First-principles data

According to PBEsol, BaBiAsO6 (P312) has an incompressibility of 91 GPa. According to PBEsol, SrYAl₄ (F4̄3m) has an incompressibility of 67 GPa.